Simulation summary

| Crystal | Symmetry | Method | Result |
|---|---|---|---|
| TlC6OF5 | P-1 | r2SCAN+rVV10 | d$_{NN}$(C–O) 1.31 Å; d$_{NN}$(C–F) 1.34 Å; d$_{NN}$(Tl–O) 2.61 Å |
| monoclinic LaZnInSe$_3$ | P2$_1$/m, monoclinic | r2SCAN+rVV10 | d$_{NN}$(Zn–Se) 2.41 Å; d$_{NN}$(La–Se) 3.01 Å; d$_{NN}$(In–Se) 3.04 Å |
| Bi2VO5 | Ama2 | r2SCAN+U | d$_{NN}$(V–O) 1.63 Å; d$_{NN}$(Bi–O) 2.17 Å |
| monoclinic Sm$_5$Ir$_2$ | C2/c, monoclinic | r²SCAN | d$_{NN}$(Sm–Ir) 2.78 Å |
| tetragonal Ni$_2$IrPdSi$_2$ | P4mm, tetragonal | r²SCAN | d$_{NN}$(Ni–Si) 2.30 Å; d$_{NN}$(Pd–Si) 2.36 Å; d$_{NN}$(Ir–Si) 2.37 Å |
| rhombohedral Na$_3$PdSc$_3$O$_8$ | R-3m, rhombohedral | r²SCAN | d$_{NN}$(Pd–O) 2.04 Å; d$_{NN}$(Sc–O) 2.10 Å; d$_{NN}$(Na–O) 2.41 Å |
| orthorhombic Y$_3$Ag$_5$Al$_6$ | Immm, orthorhombic | r²SCAN | d$_{NN}$(Ag–Al) 2.59 Å; d$_{NN}$(Y–Ag) 3.11 Å; d$_{NN}$(Y–Al) 3.18 Å |
| orthorhombic Cr$_2$FeRhN | Pmm2, orthorhombic | r²SCAN | d$_{NN}$(Cr–N) 1.94 Å; d$_{NN}$(Fe–N) 1.95 Å; d$_{NN}$(Fe–Rh) 2.64 Å |
| CsScSnBr6 | P312 | r2SCAN+rVV10 | d$_{NN}$(Sc–Br) 2.66 Å; d$_{NN}$(Sn–Br) 2.95 Å; d$_{NN}$(Cs–Br) 3.56 Å |
| rhombohedral Cs$_3$Tb$_3$NpS$_8$ | R-3m, rhombohedral | r2SCAN+rVV10 | d$_{NN}$(Np–S) 2.72 Å; d$_{NN}$(Tb–S) 2.76 Å; d$_{NN}$(Cs–S) 3.48 Å |
| CuAl5Se8 | C2 | r²SCAN | d$_{NN}$(Al–Se) 2.35 Å; d$_{NN}$(Cu–Se) 2.42 Å |
| tetragonal TiFeGe$_2$ | P4/nmm, tetragonal | r²SCAN | d$_{NN}$(Fe–Ge) 2.50 Å; nearest-neighbour spacing d(Ge–Ge) 2.57 Å; d$_{NN}$(Ti–Ge) 2.68 Å |
| ScZr2Pt2 | P4/mbm | r²SCAN | d$_{NN}$(Zr–Pt) 2.75 Å; d$_{NN}$(Sc–Pt) 2.96 Å |
| monoclinic AgGa$_4$Sn | C2/m, monoclinic | r²SCAN | d$_{NN}$(Ag–Ga) 2.60 Å; d$_{NN}$(Ga–Sn) 2.80 Å |
| hexagonal InMo$_3$S$_3$ | P6$_3$/m, hexagonal | r²SCAN | d$_{NN}$(Mo–S) 2.48 Å; d$_{NN}$(In–S) 3.33 Å |
| monoclinic RhPd$_2$Bi$_4$ | C2/m, monoclinic | r²SCAN | d$_{NN}$(Rh–Bi) 2.75 Å; d$_{NN}$(Pd–Bi) 2.76 Å |
| monoclinic C$_{12}$H$_{10}$CdCl$_2$N$_6$S$_2$ | P2/c, monoclinic | r2SCAN+rVV10 | d$_{NN}$(N–H) 1.03 Å; d$_{NN}$(C–H) 1.08 Å; d$_{NN}$(C–N) 1.18 Å; nearest-neighbour spacing d(N–N) 1.26 Å; nearest-neighbour spacing d(C–C) 1.37 Å; d$_{NN}$(C–S) 1.61 Å |
| Cs2KCu2Br6 | C2/m | r2SCAN+rVV10 | d$_{NN}$(Cu–Br) 2.32 Å; d$_{NN}$(K–Br) 3.17 Å; d$_{NN}$(Cs–Br) 3.60 Å |
| BaCa(CO3)2 | C2/c | r²SCAN | d$_{NN}$(C–O) 1.28 Å; d$_{NN}$(Ca–O) 2.34 Å; d$_{NN}$(Ba–O) 2.72 Å |
| half-Heusler LaPtBi | F-43m | r2SCAN+rVV10 | d$_{NN}$(La–Pt) 2.99 Å; d$_{NN}$(Pt–Bi) 2.99 Å |
| orthorhombic Cs$_3$Sn$_2$I$_4$Cl$_3$ | Imm2, orthorhombic | r2SCAN+rVV10 | d$_{NN}$(Sn–Cl) 2.78 Å; d$_{NN}$(Sn–I) 3.06 Å; d$_{NN}$(Cs–Cl) 3.58 Å; d$_{NN}$(Cs–I) 3.79 Å |
| tetragonal Sr$_8$Ca | I4/mmm, tetragonal | r²SCAN | nearest-neighbour spacing d(Sr–Sr) 4.22 Å; d$_{NN}$(Sr–Ca) 4.23 Å |
| orthorhombic La$_2$In$_2$Sn | Cmcm, orthorhombic | r²SCAN | nearest-neighbour spacing d(In–In) 2.74 Å; d$_{NN}$(In–Sn) 2.86 Å; d$_{NN}$(La–Sn) 3.35 Å; d$_{NN}$(La–In) 3.43 Å |
| hexagonal MgCo$_6$As$_4$ | P-6m2, hexagonal | r²SCAN | d$_{NN}$(Co–As) 2.28 Å; d$_{NN}$(Mg–As) 2.78 Å |
| monoclinic WAs$_2$O$_8$ | C2/m, monoclinic | r2SCAN+rVV10 | d$_{NN}$(As–O) 1.62 Å; d$_{NN}$(W–O) 1.68 Å |
| tetragonal Sc$_2$MnCuC | P4/mmm, tetragonal | r²SCAN | d$_{NN}$(Mn–C) 1.92 Å; d$_{NN}$(Sc–C) 2.25 Å; d$_{NN}$(Sc–Cu) 2.96 Å |
| orthorhombic Ni$_2$PdP | Cmcm, orthorhombic | r²SCAN | d$_{NN}$(Ni–P) 2.22 Å; d$_{NN}$(Pd–P) 2.39 Å |
| orthorhombic TiFe$_4$Ga$_3$ | Pmmm, orthorhombic | r²SCAN | nearest-neighbour spacing d(Fe–Fe) 2.61 Å; d$_{NN}$(Fe–Ga) 2.62 Å; nearest-neighbour spacing d(Ga–Ga) 2.64 Å; d$_{NN}$(Ti–Ga) 2.66 Å |
| Y6Sb2Te3S | C2/m | r2SCAN+rVV10 | d$_{NN}$(Y–S) 2.72 Å; d$_{NN}$(Y–Sb) 3.00 Å; d$_{NN}$(Y–Te) 3.05 Å |
| orthorhombic LaFeNi | Imma, orthorhombic | r²SCAN | nearest-neighbour spacing d(Fe–Fe) 2.49 Å; d$_{NN}$(Fe–Ni) 2.66 Å; d$_{NN}$(La–Ni) 2.99 Å |
| tetragonal Y$_6$Fe$_9$Al$_5$ | I4/mcm, tetragonal | r²SCAN | nearest-neighbour spacing d(Fe–Fe) 2.42 Å; d$_{NN}$(Fe–Al) 2.49 Å; d$_{NN}$(Y–Fe) 3.06 Å; d$_{NN}$(Y–Al) 3.20 Å |
| FeH3 | Pm-3m | r²SCAN | d$_{NN}$(Fe–H) 1.88 Å |